First-principles data

Formula, System, Theory, Remark, Result
the reaction CH3C(C)NC* → CH3CC* + CN* on Al/Co-terminated CoAl(110), -, harmonic transition-state theory on rev-vdW-DF2, this method missed its lab check on barriers, log10 of the reverse reaction rate per site in s⁻¹ at unit coverages and 300 °C 3.7
Al(CH3)I* → AlI* + CH3* on Mo(110), -, harmonic transition-state theory on r2SCAN+rVV10//rev-vdW-DF2, "the same calculation in rev-vdW-DF2 missed its lab check on barriers; no saddle, as the path falls straight to the products", log10 of the reverse reaction rate per site in s⁻¹ at unit coverages and 300 °C 3.7
SiHOH* → OH* + SiH* on Ru(0001), -, harmonic transition-state theory on optB88-vdW//rev-vdW-DF2, "the same calculation in rev-vdW-DF2 missed its lab check on barriers; the barrier may be far too high, as the path may not begin at the reactant's lowest pose", log10 of the reverse reaction rate per site in s⁻¹ at unit coverages and 300 °C 8.2
AlH2* → AlH* + H* on Al/Ir-terminated IrAl(110), -, harmonic transition-state theory on optB88-vdW//rev-vdW-DF2, the same calculation in rev-vdW-DF2 missed its lab check on barriers, log10 of the reverse reaction rate per site in s⁻¹ at unit coverages and 300 °C 10.9
"conversion of cyclo[C(CH3)(SiCl)CHCHCHCH]* to cyclo[C(CH3)(Si)CHCHCHCH]* + Cl* over PtSi(011) (Si-terminated, axes chosen so that b < a < c)", -, harmonic transition-state theory on rev-vdW-DF2, this method missed its lab check on barriers, log10 of the reverse reaction rate per site in s⁻¹ at unit coverages and 300 °C 7.2
elementary step COH* → OH* + C* on Al3Sc(111) with mixed Al/Sc termination, -, harmonic transition-state theory on RPBE//rev-vdW-DF2, "an adsorbed atom has sunk below the surface; no saddle, as the path falls straight to the products", log10 of the reverse reaction rate per site in s⁻¹ at unit coverages and 300 °C -10.0
"TiBr4(a) → TiBr3(a) + Br(a) on the Si-terminated (111) face of TiSi2, Strukturbericht C54", -, harmonic transition-state theory on RPBE//rev-vdW-DF2, -, log10 of the reverse reaction rate per site in s⁻¹ at unit coverages and 300 °C 8.3; log10 of the probability of reaction per surface impingement from the gas at 300 °C -10.9
the reaction SiClI3* → SiI3* + Cl* on Si-terminated tetragonal MoSi2(112), -, harmonic transition-state theory on r2SCAN+rVV10//rev-vdW-DF2, "the same calculation in rev-vdW-DF2 missed its lab check on barriers; the barrier may be far too high, as the path may not begin at the reactant's lowest pose; DFT didn't follow the whole path; an earlier saddle may be higher", log10 of the reverse reaction rate per site in s⁻¹ at unit coverages and 300 °C -0.6; log10 of the probability of reaction per surface impingement from the gas at 300 °C 0.0
Zn(C2H5)2F* → Zn(C2H5)F* + C2H5* on Ir(111), -, harmonic transition-state theory on r2SCAN+rVV10//rev-vdW-DF2, "the same calculation in rev-vdW-DF2 missed its lab check on barriers; no saddle, as the path falls straight to the products; a reactant or product has no intact minimum", log10 of the reverse reaction rate per site in s⁻¹ at unit coverages and 300 °C -1.4
the reaction SiHI3* → SiI3* + H* on Si-terminated TaSi2(10-12), -, harmonic transition-state theory on RPBE//rev-vdW-DF2, -, log10 of the reverse reaction rate per site in s⁻¹ at unit coverages and 300 °C 2.2; log10 of the probability of reaction per surface impingement from the gas at 300 °C -10.5
AlBr* + H* → Al* + HBr* on the Al-terminated Al3Ta(110) surface, -, harmonic transition-state theory on RPBE//rev-vdW-DF2, "only an estimate, as no saddle converged", log10 of the reverse reaction rate per site in s⁻¹ at unit coverages and 300 °C 11.9
formation of CH* and OH* from CHOH* on the Mo/N-terminated (001) facet of β-phase Mo2N, -, harmonic transition-state theory on rev-vdW-DF2, this method missed its lab check on barriers; the saddle has no imaginary mode on a rigid slab, log10 of the reverse reaction rate per site in s⁻¹ at unit coverages and 300 °C -4.0
Al(C2H5)3 + RuCl2(CO)3 → Al(C2H5)3Cl + RuCl(CO)3 reaction with all species adsorbed on Al-terminated RuAl(100), -, harmonic transition-state theory on RPBE//rev-vdW-DF2, "a pose with a barely broken bond is lower; only an estimate, as no saddle converged", log10 of the reverse reaction rate per site in s⁻¹ at unit coverages and 300 °C 2.3
reaction SiH3CH3* → CH3* + SiH3* on Si-terminated IrSi(011) (axes b < a < c) precovered with 3.2 (Cp) per nm², lateral cell area: 1.57 nm², harmonic transition-state theory on RPBE//rev-vdW-DF2, "only an estimate, as no saddle converged", log10 of the reverse reaction rate per site in s⁻¹ at unit coverages and 300 °C -20.1; decadic logarithm of the reactive sticking coefficient at 300 °C in the absence of blocking by the layer -33.1
surface reaction SiClI* → SiI* + Cl* on the Ni-terminated δ-Ni2Si(100) surface (axes b < a < c), -, harmonic transition-state theory on r2SCAN+rVV10//rev-vdW-DF2, the same calculation in rev-vdW-DF2 missed its lab check on barriers; a bond is so stretched that an adsorbate may be little more than its pieces, log10 of the reverse reaction rate per site in s⁻¹ at unit coverages and 300 °C 6.6
Al(CH3)Cl2* → AlCl2* + CH3* on Co(0001), -, harmonic transition-state theory on RPBE//rev-vdW-DF2, "no saddle, as the path falls straight to the products; a reactant or product has no intact minimum", log10 of the reverse reaction rate per site in s⁻¹ at unit coverages and 300 °C 8.4
the reaction CH3F* → CH3* + F* on Cu(111), -, harmonic transition-state theory on RPBE//rev-vdW-DF2, -, log10 of the reverse reaction rate per site in s⁻¹ at unit coverages and 300 °C 3.6; log10 of the probability of reaction per surface impingement from the gas at 300 °C -14.1
SiH3N(CH3)2_ads → SiH2N(CH3)2_ads + H_ads on silicon-terminated NiSi2(111), -, harmonic transition-state theory on RPBE//rev-vdW-DF2, -, log10 of the reverse reaction rate per site in s⁻¹ at unit coverages and 300 °C 5.7; log10 of the probability of reaction per surface impingement from the gas at 300 °C -10.8
SiHI* → SiI* + H* on Co/Si-terminated CoSi(100), -, harmonic transition-state theory on r2SCAN+rVV10//rev-vdW-DF2, the same calculation in rev-vdW-DF2 missed its lab check on barriers; the slab's lower magnetic state isn't used, log10 of the reverse reaction rate per site in s⁻¹ at unit coverages and 300 °C 12.5
reaction Ni(iPr-dad)2* → Ni(CH3CH(CH3)NCHCHNC(CH3)CH3)(iPr-dad)* + H* on Ni/Si-terminated NiSi(111), "iPr-dad: 1,4-diisopropyl-1,4-diazabutadiene", harmonic transition-state theory on RPBE//rev-vdW-DF2, -, log10 of the reverse reaction rate per site in s⁻¹ at unit coverages and 300 °C -8.7; log10 of the probability of reaction per surface impingement from the gas at 300 °C -15.7
CH2C(CH)C(CH2)CH2* dissociation to CH2C(CH2)C(CH)CH* + H* over the Ru/Si-terminated CsCl-type RuSi(110) slab, -, harmonic transition-state theory on rev-vdW-DF2, this method missed its lab check on barriers; the surface itself rearranges, log10 of the reverse reaction rate per site in s⁻¹ at unit coverages and 300 °C 7.9
RhF6* + AlCl3* -> RhF5* + AlCl3F* on Al/Rh-terminated RhAl (110), -, harmonic transition-state theory on rev-vdW-DF2, "this method missed its lab check on barriers; only an estimate, as no saddle converged", log10 of the reverse reaction rate per site in s⁻¹ at unit coverages and 300 °C -20.8
the reaction Al(Me-amd)I2* → Al(Me-amd)I* + I* on Al/Ni-terminated NiAl(110), "Me-amd: N,N'-dimethylacetamidinate", harmonic transition-state theory on optB88-vdW//rev-vdW-DF2, the same calculation in rev-vdW-DF2 missed its lab check on barriers; an earlier saddle may be higher, log10 of the reverse reaction rate per site in s⁻¹ at unit coverages and 300 °C 9.2; log10 of the probability of reaction per surface impingement from the gas at 300 °C 0.0
Rh(PF3)3* → Rh(PF3)2* + PF3* on Rh(111), -, harmonic transition-state theory on r2SCAN+rVV10//rev-vdW-DF2, "the same calculation in rev-vdW-DF2 missed its lab check on barriers; the path may not begin at the reactant's pose; no saddle, as the path falls straight to the products; the slab's lower magnetic state isn't used", log10 of the reverse reaction rate per site in s⁻¹ at unit coverages and 300 °C 10.6
formation of CH* and C2* from CHCC* on the Si-terminated (111) face of CoSi2 precoated with silicon at 16.1 at./nm², lateral cell area: 1.12 nm², harmonic transition-state theory on rev-vdW-DF2, "this method missed its lab check on clean surfaces' barriers; the barrier may be too high, as the path starts above the reactants' lowest state; the surface itself rearranges; the products may have a lower form, or attract", log10 of the reverse reaction rate per site in s⁻¹ at unit coverages and 300 °C 6.5
reaction SiH3N(C(CH3)(NCH3))(CH3)* → Me-amd* + SiH3* on Sc/Si-terminated ScSi(010) (axes c < a < b), "Me-amd: N,N'-dimethylacetamidinate", harmonic transition-state theory on optB88-vdW//rev-vdW-DF2, the same calculation in rev-vdW-DF2 missed its lab check on barriers; the program warned about an electronic state; it probably has a faster way to split, log10 of the reverse reaction rate per site in s⁻¹ at unit coverages and 300 °C 1.7
elementary step cyclo[CH2CH2CH2CHCH]_ads → cyclo[CH2CH2CHCHCH]_ads + H_ads at the Al-terminated Al3Ti(110) surface, -, harmonic transition-state theory on RPBE//rev-vdW-DF2, a lower minimum than the products' lies just after the saddle, log10 of the reverse reaction rate per site in s⁻¹ at unit coverages and 300 °C 6.2